First-principles data

Compound, Symmetry, System, Method, γ_surf [J/m^2]
VWMn₂Fe₂AlSi(101) slab, "P-4m2, #115", no spin, r2SCAN meta-GGA, 3.64